| Compound | Space group | Theory | Volume [Å³/atom] |
|---|---|---|---|
| Be₄CoGa | F-43m, no. 216 | DFT (r2SCAN) | 8.8 |
| BiCs₂I₆Na | I4/m, no. 87 | DFT (r2SCAN) | 46.7 |
| AgF₈Hg | P-1, no. 2 | DFT-PBE | 17.9 |
| InLiNi₂ | Fm-3m, no. 225 | DFT (r2SCAN) | 13.2 |
| CaCsCu₃F₁₂ | R-3m, no. 166 | DFT (r2SCAN) | 16.6 |
| ordered Rb₀.₅K₀.₅Cl | R-3m, no. 166 | r²SCAN+rVV10 | 32.6 |
| Os3Ga2Ge3 | P-4n2 | DFT (r2SCAN) | 15.1 |
| RaBaFeWO6 | P42/mmc | r²SCAN+U | 13.9 |